Simulation summary

Ta3Au2 (I4/mmm) by optB86b-vdW => magnetic moment per atom 0.00 Bohr magnetons per atom
HfV2MoO10 (Pmn2_1) by r2SCAN+rVV10 => magnetic moment per atom 0.00 Bohr magnetons per atom
In3Al3SiS8 (P-1) by r2SCAN+rVV10 => magnetic moment per atom 0.00 Bohr magnetons per atom
PbTh3O8 (I-43m) by r²SCAN => magnetic moment per atom 0.00 Bohr magnetons per atom
Co2SiP5 (C2/m) by r²SCAN => magnetic moment per atom 0.00 Bohr magnetons per atom
Bi2Si3O9 (P63/m) by HSE06 => magnetic moment per atom 0.00 Bohr magnetons per atom
SrMoS4 (C2/m) by vdW-DF3-opt2 => magnetic moment per atom 0.00 Bohr magnetons per atom
PdGeO3 (Pmma) by r²SCAN => magnetic moment per atom 0.00 Bohr magnetons per atom
KSc11Se16 (R-3m) by r²SCAN => magnetic moment per atom 0.00 Bohr magnetons per atom
TiZnGa2 (P4/mmm) by BEEF-vdW => magnetic moment per atom 0.00 Bohr magnetons per atom
Ba2NiPtO6 (P-3m1) by r2SCAN+U => magnetic moment per atom 0.00 Bohr magnetons per atom
Zr25O30SeS19 (I4) by HSE06 => magnetic moment per atom 0.00 Bohr magnetons per atom
SrReO4 (Cmcm) by HSE06 => magnetic moment per atom 0.03 Bohr magnetons per atom
RbZr2Ir3Pd2Al2As2 (P6_3/mmc) by r²SCAN => magnetic moment per atom 0.00 Bohr magnetons per atom
Y2C2Te (I4_1/amd) by r2SCAN+rVV10 => magnetic moment per atom 0.00 Bohr magnetons per atom
CaHg2Cd3F12 (Pmm2) by r2SCAN+rVV10 => magnetic moment per atom 0.00 Bohr magnetons per atom